DFT results

At the r2SCAN+rVV10 level, Mo2TiS2Se4 (P-3m1) shows a calculated density of 5.727 g/cm3, an average nearest-neighbor distance of 2.503 Å, a lattice parameter a of 3.350 Å, a length of lattice vector c of 18.49 Å and an average Mo-site bond length (6 nearest neighbors) of 2.551 Å.
At the DFT (r2SCAN) level, hexagonal InAs (P6<sub>3</sub>/mmc) shows a calculated density of 6.754 g/cm3, an average nearest-neighbor distance of 2.858 Å, a lattice parameter a of 3.994 Å, a length of lattice vector c of 6.755 Å and an average In-site bond length (6 nearest neighbors) of 2.858 Å. When InAs (cubic, F-43m) is measured, the density is 5.667 g/cm³ (300 K).
At the DFT (PBEsol) level, RbNiSe2 (C2/c) shows a calculated density of 4.896 g/cm3, an average nearest-neighbor distance of 2.547 Å, a lattice parameter a of 7.001 Å, a unit-cell edge length b of 11.15 Å, a length of lattice vector c of 5.735 Å and a lattice parameter β (conventional cell) of 113.8 deg.
According to r2SCAN+D3(BJ), monoclinic S (C2/m) has a calculated density of 2.507 g/cm3, a lattice parameter a of 4.690 Å, a unit-cell edge length b of 4.690 Å and a lattice parameter β (conventional cell) of 91.12 deg. As measured, S (octahedral (orthorhombic), Fddd) has a density of 2.07 g/cm³ (273 K).
At the DFT (PBEsol) level, cubic ZnCa<sub>2</sub>Si (Fm-3m) shows a calculated density of 3.176 g/cm3, an average nearest-neighbor distance of 3.089 Å, a lattice parameter a of 7.134 Å and an average Si-site bond length (8 nearest neighbors) of 3.089 Å.
At the DFT (r2SCAN) level, triclinic ordered SrHf<sub>0.5</sub>Zr<sub>0.5</sub>P<sub>2</sub> (P-1) shows a calculated density of 5.211 g/cm3, an average nearest-neighbor distance of 2.739 Å, a lattice parameter a of 7.890 Å, a unit-cell edge length b of 8.004 Å and a length of lattice vector c of 8.014 Å.
At the DFT (r2SCAN) level, trigonal Ga<sub>3</sub>B<sub>3</sub>As<sub>4</sub>Sb<sub>2</sub> (P3m1) shows a calculated density of 5.470 g/cm3, an average nearest-neighbor distance of 2.286 Å, a lattice parameter a of 3.808 Å and an average Ga-site bond length (4 nearest neighbors) of 2.425 Å.
According to DFT (PBEsol), tetragonal NiTiSrAs<sub>2</sub> (I-4m2) has a calculated density of 5.824 g/cm3, an average nearest-neighbor distance of 2.614 Å, a lattice parameter a of 3.952 Å, a length of lattice vector c of 12.56 Å and an average Ti-site bond length (4 nearest neighbors) of 2.451 Å.
According to DFT (r2SCAN), trigonal ordered Ga<sub>0.5</sub>Al<sub>0.5</sub>As<sub>0.5</sub>Sb<sub>0.5</sub> (P3m1) has a calculated density of 4.660 g/cm3, an average nearest-neighbor distance of 2.523 Å, a lattice parameter a of 4.183 Å, a length of lattice vector c of 6.900 Å and an average As-site bond length (4 nearest neighbors) of 2.520 Å.
According to DFT (r2SCAN), cubic ZrC<sub>12</sub> (Fm-3m) has a calculated density of 4.234 g/cm3, an average nearest-neighbor distance of 1.544 Å, a lattice parameter a of 7.174 Å and an average C-site bond length (5 nearest neighbors) of 1.739 Å.
At the DFT (PBEsol) level, tetragonal Fe<sub>4</sub>RuMn<sub>5</sub> (P4/mmm) shows a calculated density of 8.988 g/cm3, an average nearest-neighbor distance of 2.419 Å, a lattice parameter a of 2.799 Å, a length of lattice vector c of 14.13 Å and a mean distance between the Mn site and its first-shell neighbors of 2.529 Å.
According to DFT (PBEsol), tetragonal Cu<sub>2</sub>Au<sub>9</sub>Fe (P4/mmm) has a calculated density of 17.16 g/cm3, an average nearest-neighbor distance of 2.809 Å, a lattice parameter a of 3.985 Å, a length of lattice vector c of 11.92 Å and an average Au-site bond length (12 nearest neighbors) of 2.815 Å.
At the DFT (PBEsol) level, trigonal Pd<sub>2</sub>MoTi<sub>3</sub> (P-3m1) shows a calculated density of 8.261 g/cm3, an average nearest-neighbor distance of 2.646 Å, a lattice parameter a of 4.420 Å, a length of lattice vector c of 10.75 Å and a mean distance between the Pd site and its first-shell neighbors of 2.853 Å.
According to DFT (PBEsol), Co4Cu5Ni (P2/m) has a calculated density of 9.329 g/cm3, an average nearest-neighbor distance of 2.411 Å, a lattice parameter a of 4.410 Å, a unit-cell edge length b of 2.434 Å, a length of lattice vector c of 10.36 Å and a lattice parameter β (conventional cell) of 101.6 deg.
At the DFT (r2SCAN) level, tetragonal Pd<sub>2</sub>Ni<sub>2</sub>Ba<sub>2</sub>Sb<sub>3</sub> (I-4m2) shows a calculated density of 7.305 g/cm3, an average nearest-neighbor distance of 2.780 Å, a lattice parameter a of 4.597 Å, a length of lattice vector c of 20.87 Å and an average Ni-site bond length (3 nearest neighbors) of 2.553 Å.
According to DFT (PBEsol), Rb2ScRuO6 (Fm-3m) has a calculated density of 5.321 g/cm3, an average nearest-neighbor distance of 2.103 Å, a lattice parameter a of 8.018 Å and an average Rb-site bond length (12 nearest neighbors) of 2.837 Å.